Computed values

triclinic Na3LiWO5 (P-1) | r2SCAN | net magnetic moment μ 0.00 μB/atom